Calculated properties

compound, space group, system, theory, result
PbSn4Se5, I4/mmm, "As substituting for Se (next to 4 Pb and 2 Sn), 20% As", PBE, calculated HOMO-LUMO gap 0.000 eV
MnCdV2O7, #5, -, PBE, crystallographic density Dx 4.224 g/cm3; ⟨dNN⟩ 1.801 Å; length of lattice vector a 7.013 Å; lattice parameter b 8.822 Å; c lattice constant 4.997 Å; conventional unit cell angle β 104.2 degrees